monoclinic HfO2 (space group P21/c), W on Hf's site next to Zr on Hf's site, charge +2
functional: r2SCAN
O Bader charge (one atom, 1.2 Å from the defect center): -1.15 e
O Bader charge (one atom, 1.3 Å from the defect center): -1.29 e
O Bader charge (one atom, 2.5 Å from the defect center): -1.29 e
O Bader charge (one atom, 2.6 Å from the defect center): -1.25 e
O Bader charge (one atom, 2.7 Å from the defect center): -1.35 e
O Bader charge (one atom, 2.8 Å from the defect center): -1.26 e

W(110)-(2×1) with 0.5 ML of O in threefold hollow sites, O atom (in O2Ru; bonded to Ru, and to 2 W of the surface) of reacted RuO4 (split into O2Ru (on W) and 2 × O (on W)), adsorbate coverage of 0.88 per nm²
functional: r2SCAN on r2SCAN+rVV10 geometries
remark: other products may be lower
Bader atomic charge q(O) in the electronic ground state: -1.00 e
Bader charge of O with the core hole (hole charge included): -0.70 e
Bader electron gain ΔN of the adsorbate in response to core ionization (overestimates the transferred charge): 0.77

hydroxylated monoclinic ZrO₂(-111) surface (4.5 bridging OH/nm²), surface O atom (bonded to 2 Zr, and to Zr of the adsorbate; 0.3 Å below the adsorbate-free surface's top heavy atom; one of 2 alike) beside the adsorbed product of the step O-H* + (O)2Zr(C5H5)(NMe2)* → (O)3Zr(C5H5)* + HNMe2 (earlier: ZrCp(NMe2)3 binds at O-H and loses NMe2 as HNMe2, then the grafted group loses NMe2 as HNMe2 to another O-H), adsorbate coverage of 0.75 per nm²
functional: r2SCAN on r2SCAN+rVV10 geometries
remark: the product may have lower forms
Bader atomic charge q(O) in the electronic ground state: -1.30 e
Bader charge of O with the core hole (hole charge included): -0.80 e
range of initial-state O 1s core-level shifts among like atoms (max − min): 0.25 eV

dimer-reconstructed Si₀.₅Ge₀.₅(100) bearing OH on Si and H on Ge in all dimers, in an alternating left-right pattern along the row, O atom (bonded to Ru; one of 2 alike) of intact adsorbed RuO4, adsorbate coverage of 0.82 per nm²
functional: r2SCAN on r2SCAN+rVV10 geometries
remark: one random arrangement of the alloy; at best metastable, as a reacted form is lower; a bond of the surface opens; less sure, as electrons probably drifted into a level that the hole pulls down
Bader charge of O with the core hole (hole charge included): -0.44 e
Bader electron gain ΔN of the adsorbate in response to core ionization (overestimates the transferred charge): 0.60

bare zinc-blende ZnS(110), O atom (bonded to Mo, and to Zn of the surface; one of 2 alike) of intact adsorbed MoO2Cl2, coverage 0.82 per nm²
functional: r2SCAN on r2SCAN+rVV10 geometries
Bader atomic charge q(O) in the electronic ground state: -0.86 e

NbSi₂ (niobium disilicide) (space group P6₂22, No. 180), interstitial O diffusion, highest saddle point for diffusion in the (001) plane, O coordinated by 2 Si and 2 Nb
functional: r2SCAN
QTAIM atomic charge q(O): -1.59 e
volume of the O atom's Bader basin: 9.4 Å3

bare hexagonal La2O3(0001), O atom (in C5H7O2; bonded to C, and to 2 La of the surface) of reacted acetylacetone (enol) (split into C5H7O2 (on La) and H (on O)), coverage 0.83 per nm²
functional: r2SCAN on r2SCAN+rVV10 geometries
remark: other products may be lower
Bader atomic charge q(O) in the electronic ground state: -1.26 e

cubic yttrium oxide (space group Ia-3, No. 206), Si_{Y}-F_{O} complex, q = 0, 6-fold coordinated Y site, host Y–O bond lengths 2.25–2.33 Å
functional: r2SCAN
O Bader charge (one atom, 1.9 Å from the defect center): -1.59 e
O Bader charge (one atom, 2.1 Å from the defect center): -1.59 e
O Bader charge (one atom, 2.2 Å from the defect center): -1.59 e
O Bader charge (one atom, 2.7 Å from the defect center): -1.42 e
O Bader charge (one atom, 2.8 Å from the defect center): -1.43 e
Y Bader charge (one atom, 3.3 Å from the defect center): 2.22 e